Compound; Space group; Functional; Result
P; P3̄m1; r2SCAN+rVV10; "u_rms of P along c at 298 K 0.159 Å; rms displacement of P perpendicular to c at 298 K 0.090 Å"
MoAg₃O₃F₃; R3; r2SCAN; "ordinary index of refraction no (E ⊥ c) 2.177; refractive index for light polarized along the c axis 1.913"
NiRb₂F₄; I4/mmm; HSE06; "high-frequency relative permittivity 2.20; index of refraction 1.48; n_max − n_min 0.013; reflectivity below the band gap 0.038; αe 7.83 Å³ per formula unit"
TiZrN; Pmmn; r2SCAN; electrical resistivity at 300 K 41 μΩ-cm
WIrO₆; P2₁/c; r2SCAN; "RMS atomic displacement (Ir, a axis, 298 K) 0.052 Å; rms displacement of Ir along the b axis at 298 K 0.052 Å; u_rms of Ir along c at 298 K 0.055 Å; RMS atomic displacement (W, a axis, 298 K) 0.062 Å; rms displacement of W along the b axis at 298 K 0.061 Å; u_rms of W along c at 298 K 0.064 Å"
LiBrO4·3H2O; P63mc; r2SCAN+rVV10 and r2SCAN; "longitudinal e_max 0.13 C/m²; maximum longitudinal piezoelectric strain constant 3.7 pC/N; maximum shear piezoelectric coefficient d 2.9 pC/N; magnitude of the piezoelectric charge constant under hydrostatic pressure 4.0 pC/N; maximum longitudinal piezoelectric voltage coefficient 77.9 mV m/N; largest electromechanical coupling k_t² 1.1 %"
stannite InZn₂CuS₄; I4̄2m; r2SCAN; "hole polaron binding energy (Fröhlich model) 33 meV; Fröhlich polaron binding energy Ep (electron) 14 meV"
Ga₅P₃Se₃; Pmm2; r2SCAN; "phonon free energy at 50 K 38 meV/atom; phonon free energy at 100 K 35 meV/atom; phonon free energy at 200 K 18 meV/atom; phonon free energy at 298 K -8 meV/atom; phonon free energy at 600 K -131 meV/atom; phonon free energy at 1000 K -353 meV/atom"